Simulation summary

Within PBEsol+SOC, tetragonal gadolinium nickel phosphide (GdNi$_{2}$P$_{2}$) in I4/mmm is found to have a magnetic moment of 1.37 μB per atom.
orthorhombic C$_{10}$H$_{6}$As$_{4}$S$_{4}$ in Fmmm was studied in LDA (remark: doubtful: it includes the strain energy of another functional's geometry), where its formation energy equals 0.26 eV per atom.